DFT results

r2SCAN run on HgCd5Se4Te2 (P3m1) finished: polycrystalline shear modulus in the Voigt-Reuss-Hill approximation = 14.09 GPa, Hill-averaged Young's modulus = 38.42 GPa, elastic stiffness constant C11 = 66.93 GPa, elastic stiffness constant C12 = 39.70 GPa, elastic stiffness constant C13 = 32.93 GPa, elastic stiffness constant C33 = 76.53 GPa